DFT results

Task: estimate the PBE+D2 result for monoclinic NiPTe$_3$ (C2/m) (remark: doubtful: it includes the strain energy of another functional's geometry).
Answer: formation energy per atom 0.03 eV/atom

Q: What does r²SCAN+SOC give for trigonal Al$_2$W$_3$Ti$_3$C$_4$ (P$\bar{3}$m1) (remark: doubtful: it includes the strain energy of another functional's geometry)?
A: The formation energy per atom is -0.55 eV/atom.